Calculated properties

- MoCl3 (R32): r2SCAN+U+rVV10 D_calc 3.54 g cm⁻³, decomposition energy (negative if stable) 44 meV/atom; vs experimental value: MoCl3 (α, C2/m): density = 3.74 g/cm³
- Mg2Pt2Sn (P4/mbm): r2SCAN D_calc 10.47 g cm⁻³, cohesive energy 4.27 eV per atom, Fermi-level density of states 0.344 per eV per atom
- MnSbO4 (I4_1md): r2SCAN+U D_calc 6.08 g cm⁻³, Fermi-level density of states 0.025 per eV per atom
- KAlS2 (P2_12_12_1): r2SCAN D_calc 2.15 g cm⁻³, decomposition energy (negative if stable) 68 meV/atom, cohesive energy 4.05 eV per atom
- CeSbSe (P4/nmm): r2SCAN D_calc 6.88 g cm⁻³
- AuI2Cl (Cm): r2SCAN+rVV10 D_calc 6.21 g cm⁻³, cohesive energy 2.13 eV per atom
- LiMn4N4 (I4/m): r2SCAN D_calc 5.00 g cm⁻³, decomposition energy (negative if stable) 90 meV/atom, cohesive energy 4.25 eV per atom, Fermi-level density of states 0.34 per eV per atom
- Ba2HfReO6 (P4/mmm): r2SCAN D_calc 8.74 g cm⁻³, cohesive energy 6.44 eV per atom